non-crystalline In–Ga–Zn oxide with [In]:[Ga]:[Zn] = 3:2:1, O atom (bonded to 2 In and 2 Ga; 2.55 Å from the defect) at interstitial H (charge -1; as a hydroxyl; nearest metals Zn at 2.4 Å, Zn at 2.6 Å, Ga at 2.7 Å, In at 2.7 Å and In at 3.0 Å) | DFT-r2SCAN (remark: such values missed their lab check; a learned potential made the glass; metals trap two of the electrons, and in HSE06 such forms are almost never as stable as charge +1; includes a lasting rearrangement of the glass) | ¹⁷O quadrupole coupling C_Q (eQV_zz/h) 3.55 MHz | asymmetry parameter of the nuclear quadrupole interaction 0.20